Calculated properties

SrW₂Si₂C (P4/mmm) by hybrid DFT (HSE06) -> DOS near EF (about ±0.2 eV) 0.284 states/eV per atom, Voigt–Reuss–Hill shear modulus 120.2 GPa, Young's modulus (Voigt–Reuss–Hill average) 290.6 GPa, c11 416.6 GPa, c12 87.06 GPa, c13 71.86 GPa
CaCu₂C₂ (Fddd) by DFT (r2SCAN) -> density ρ 5.134 g/cc, ⟨dNN⟩ 2.105 Å, lattice parameter a 6.123 Å, b-axis length 8.879 Å, unit cell dimension c 9.100 Å, average nearest-neighbor distance at the 4-coordinate Cu site 1.999 Å
RaAlInTe₄ (I222), uniaxial strain ε = -1.2% along [100] by hybrid DFT (HSE06) -> computed minimum direct band gap 2.244 eV, energy relative to the unstrained structure 0.778 meV per atom, stress along the uniaxial loading direction (positive for tension) -0.546 GPa
CaCu2SiSe4 (I-42m) by DFT-PBEsol -> softest optical mode frequency at q = 0 (negative if unstable) 24.14 1/cm
scandium oxysulfide (P-3m1), ε_biax = +1.5% in the (0001) plane by WC -> energy relative to the unstrained structure 4.805 meV per atom, mean in-plane normal stress in the tension-positive convention 3.810 GPa
Nb₃Ru (Fm-3m), at a pressure of 5 GPa by OFR2 -> DOS near EF (about ±0.2 eV) 0.550 states/eV per atom, Fermi-surface average of vF 5.522 10⁵ m/s
Ba₂ScSnO₆ (Fm-3m) by DFT (r2SCAN) -> bulk modulus 142 GPa
silver zinc tin sulfide (I-42m) by hybrid DFT (HSE06) -> computed band gap Eg 1.40 eV